DFT results

With r2SCAN on HSE06 geometries, we obtain for a Cr-for-Ga substitution (Cr(Ga)) in InGaZnO4 [P2/m, #10] (Ga and Zn ordered in rows, charge 0, spin 3/2, about Cs symmetry, nucleus: Cr with 5 O at 1.90 to 2.04 Å, part of the defect and with the most spin) (remark: not checked against measurements) a C_Q(⁵³Cr) of -17.0 MHz.
Calculations on an In atom (with a share of the trapped electrons; neighbours O at 2.14, 2.15, 2.30 and 2.46 Å; nearest metal In at 2.79 Å; 4.9 Å from the defect) at interstitial H (charge -1; as a hydroxyl; nearest metals In at 2.5 Å, Zn at 2.7 Å, Zn at 2.7 Å, Zn at 2.7 Å and Zn at 2.7 Å) in amorphous indium gallium zinc oxide with an atomic ratio of In:Ga:Zn = 1:1:4 with HSE06 ΔSCF on r2SCAN geometries (remark: not checked against measurements; a learned potential made the glass; metals trap two of the electrons, and in HSE06 such forms are almost never as stable as charge +1; includes a lasting rearrangement of the glass; without the cell's charged background, about 0.2 eV higher per unit of positive charge) yield an In 3d chemical shift in binding energy, referenced to the average of all In sites in the defect-free film of -0.17 eV.
Calculations on CF4* on rutile TiO2(110) chlorinated with 2.6 on-top and 2.6 bridging Cl per nm² (not dissociated, surface concentration 0.87E14 cm-2) with RPBE-D3//r2SCAN+rVV10 (remark: not checked against measurements; depends on the slab's thickness) yield an adsorbate binding energy E_b (more negative = stronger binding) of -0.15 eV.
Calculations on the surface reaction CH2C(CH)CH2(a) → CH2C(C)CH2(a) + H(a) on the N termination of ε-TaN(10-11) with RPBE//rev-vdW-DF2 yield an energy barrier for the surface reaction from the adsorbed initial state of 0.78 eV.
Calculations on an O vacancy (charge +1; the missing O was bonded to 3 Ga; nearest metals Ga at 1.9 Å, Ga at 2.0 Å, Ga at 2.2 Å, Ga at 3.1 Å and Ga at 3.3 Å) in amorphous Ga2O3 (a-Ga2O3) with r2SCAN meta-GGA (remark: not checked against measurements; a learned potential made the glass; this form is never the stable one in HSE06) yield an rms width of the whole ESR spectrum from In, Ga and H hyperfine coupling of 107.5 mT, a standard deviation of the complete electron paramagnetic resonance line shape from hyperfine coupling to all indium, gallium and hydrogen nuclei but the single largest contributor of 8.0 mT and a spin PR (fraction of the ~180-atom supercell) of 0.028.
Calculations on SiH3Cl(ads) on Si-terminated MoSi2(112), tetragonal phase with rev-vdW-DF2 (remark: this method missed its lab check) yield an adsorption energy ΔE_ads (exothermic negative) of -0.34 eV and a formation energy E_f with respect to gaseous SiH4, HCl and H2 of -1.10 eV.
Calculations on the reaction Ru(cymene)(chd·H)* + H2 → RuH(cymene)* + chd·H2 on methylated amorphous SiO2 (a model of SiOCH), with 2.8 Si-CH3 and 1.4 OH per nm², carrying the product of O-H* + Ru(cymene)(chd) → O-Ru(cymene)(chd·H)* (1.45 nm² cell) with ωB97M-V//r2SCAN+rVV10 (remark: not checked against measurements; a higher saddle may lie on the way; a lower path may exist; one patch of a glass that a learned potential made; the slab may have a lower form) yield a ΔE‡ (from the adsorbed state) of 0.80 eV and a ΔE‡ relative to the separated reactants of 0.70 eV.
With rev-vdW-DF2//r2SCAN+rVV10, we obtain for bis(ethylbenzene)molybdenum adsorbed on a full inhibitor layer of butanal (bound by butanal → C4H7O* + ½ H2; 4.0 per nm²), less one molecule per cell, on bare W(110) (1.48 nm² cell) (remark: not checked against measurements) a non-dissociative adsorption energy (negative if bound) of -0.88 eV.